First-principles data

PrPd₂Si₂ [I4/mmm, no. 139] by SCAN+rVV10 (remark: not the ground state) -> density of states within about 0.2 eV of the Fermi level 0.653 states/eV per atom, spin polarisation near the Fermi level 13.21 %, largest spin moment on one atom 1.927 μB
V₃Mo₄ [I4/mmm, no. 139] by DFT-r2SCAN -> density of states within about 0.2 eV of the Fermi level 0.566 states/eV per atom
Au2SbTe [R-3m], (11-20) surface, 6.1 Å film by DFT-r2SCAN -> density of states within about 0.2 eV of the Fermi level 0.434 states/eV per atom
La₅SnTe₄ (1 0 0) [I4/m, no. 87], 10.2 Å film by mBEEF (remark: doubtful) -> density of states within about 0.2 eV of the Fermi level 0.550 states/eV per atom
Ti3Ni2 [P4/mmm], (110) surface, 8.4 Å film by HSEsol -> density of states within about 0.2 eV of the Fermi level 0.483 states/eV per atom
CaPtZnAl₂ (1 0 0) [I4mm, no. 107], 12.4 Å film by DFT-HSE06 -> density of states within about 0.2 eV of the Fermi level 0.456 states/eV per atom
TiNiZnIn [F4̄3m, no. 216] by DFT-r2SCAN -> density of states within about 0.2 eV of the Fermi level 0.497 states/eV per atom, mean Fermi velocity 4.110 10⁵ m/s
YB₂C (0 1 0) [Pbam, no. 55], 6.8 Å film by MS-PBEl -> density of states within about 0.2 eV of the Fermi level 0.335 states/eV per atom
WRh (1 1 0) [P4/mmm, no. 123], 9.7 Å film by DFT (LDA) -> density of states within about 0.2 eV of the Fermi level 0.868 states/eV per atom
Pd₄Cu₅ [Immm, no. 71] by r2SCAN+SOC -> density of states within about 0.2 eV of the Fermi level 0.451 states/eV per atom
Ba3SnN [P63/mmc], (11-20) surface, 7.6 Å film by DFT-HSE06 -> density of states within about 0.2 eV of the Fermi level 0.876 states/eV per atom
Sr₂Ir₂Sn (0 1 0) [C2/c, no. 15], 9.1 Å film by DFT-r2SCAN -> density of states within about 0.2 eV of the Fermi level 0.527 states/eV per atom
Fe₂Al [I4/mmm, no. 139] by DFT-HSE06 -> density of states within about 0.2 eV of the Fermi level 0.241 states/eV per atom, spin polarisation near the Fermi level -8.10 %, largest spin moment on one atom 2.917 μB
SrPdZnGa₂ (1 0 0) [I4̄m2, no. 119], 4.4 Å film by DFT-PBEsol -> density of states within about 0.2 eV of the Fermi level 0.600 states/eV per atom
Ca₅PdAg₄ (1 1 0) [P4/mmm, no. 123], 10.2 Å film by MVS -> density of states within about 0.2 eV of the Fermi level 0.551 states/eV per atom
Mg4PtCu [I422] by r2SCAN+D3(BJ)-ATM -> density of states within about 0.2 eV of the Fermi level 0.405 states/eV per atom
TaMo4S10 [Cm], sheet, 2 layers by rVV10 -> density of states within about 0.2 eV of the Fermi level 0.262 states/eV per atom
SrCu3Ge2 [C2/m], (100) surface, 21.3 Å film by DFT-HSE06 -> density of states within about 0.2 eV of the Fermi level 0.374 states/eV per atom
Ni₂CuAl₄ (112̄0) [R3m, no. 160], 4.1 Å film by DFT-r2SCAN (remark: doubtful: the k-mesh, or the interpolation on it, may be too coarse) -> density of states within about 0.2 eV of the Fermi level 0.582 states/eV per atom
LuAu₃, (100) surface slab, about 7 Å thick, with Ag for the outermost Au by MVS -> density of states within about 0.2 eV of the Fermi level 0.365 states/eV per atom
MoPt₅, (010) surface slab, about 12 Å thick, with Ni for the outermost Pt by v2-sregTM -> density of states within about 0.2 eV of the Fermi level 1.186 states/eV per atom
Pt₃Ag (112̄0) [R3̄m, no. 166], 4.1 Å film by DFT-HSE06 -> density of states within about 0.2 eV of the Fermi level 0.780 states/eV per atom
VRh3 [P63/mmc], (0001) surface, 8.5 Å film by HSE12 -> density of states within about 0.2 eV of the Fermi level 0.759 states/eV per atom
WPtNi (1 1 0) [I4mm, no. 107], 9.6 Å film by vdW-DF-C09 -> density of states within about 0.2 eV of the Fermi level 0.947 states/eV per atom
NiSnBi (112̄0) [R3̄m, no. 166], 6.4 Å film by DFT (LDA) (remark: doubtful) -> density of states within about 0.2 eV of the Fermi level 0.723 states/eV per atom
La3PSe2 [C2/m], (010) surface, 19.1 Å film by mBEEF -> density of states within about 0.2 eV of the Fermi level 0.531 states/eV per atom
ScCoBN [P4/nmm, no. 129] by DFT-r2SCAN -> density of states within about 0.2 eV of the Fermi level 0.282 states/eV per atom
Sc2CuGa2 [P4/mbm], (100) surface, 6.4 Å film by HSE12s -> density of states within about 0.2 eV of the Fermi level 0.724 states/eV per atom
Fe₄Co (0 1 0) [Fmmm, no. 69], 7.9 Å film by HSEsol -> density of states within about 0.2 eV of the Fermi level 0.428 states/eV per atom, spin polarisation near the Fermi level -41.17 %, largest spin moment on one atom 3.189 μB
TaNi₄Ga (1 0 0) [C2/m, no. 12], 6.4 Å film by r2SCAN+rVV10 -> density of states within about 0.2 eV of the Fermi level 0.610 states/eV per atom
La₂ScTe₂S₂ [I4/mmm, no. 139] by OFR2 -> density of states within about 0.2 eV of the Fermi level 0.703 states/eV per atom
CaMg4Au2 [P42/mnm], (001) surface, 11.1 Å film by vdW-DF-cx (remark: doubtful) -> density of states within about 0.2 eV of the Fermi level 0.454 states/eV per atom